Calculations on CaY3Zn2 (#123) with r²SCAN yield a shortest Y–Zn bond length of 3.06 Å and a nearest-neighbour Ca–Ca distance of 3.60 Å. With r²SCAN, we obtain for Mo2Ni8Pd (#12) an electronic density of states at the Fermi level N(E_F) of 1.06 per eV per atom. With r2SCAN+rVV10, we obtain for NiPtSe4 (P2/m) an electric field gradient V_zz at Ni of 0.87 ×10²¹ V/m², a (V_xx − V_yy)/V_zz at the Ni site of 0.90, a magnitude of the Ni quadrupole coupling constant of 3.40 MHz and a highest pure quadrupole resonance frequency of nickel of 1.91 MHz. With r²SCAN, we obtain for La3Zn4Ga4 (#71) an average interband ε₂ between 800 and 2500 nm of 32. Calculations on Rb4PbNp3O12 (Im-3m) with r²SCAN yield a net magnetic moment μ of 0.00 Bohr magnetons per atom. Calculations on NbVWMo (#216) with r²SCAN yield an absorption cross section per unit volume of a small sphere in water from 400 to 700 nm of 11 μm²/μm³ and an absorption cross section per unit volume of a small sphere in water from 700 to 1350 nm of 4.3 μm²/μm³. Calculations on Sn3S4 (C2/m) with r2SCAN+rVV10 yield a mean Bader charge on tin atoms of 1.25 e and a mean Bader charge on sulfur atoms of -0.94 e. Calculations on Na3RhTi2S6 (#12) with r²SCAN yield a depth of the opposite-spin VBM below the overall VBM of 1.46 eV and a width of the fully spin-polarized energy window above the CBM of 0.20 eV.